Computed values

MS2 run on SrMg2CuGa intermetallic in I4mm, tetragonal finished: ΔHf = -0.2 eV per atom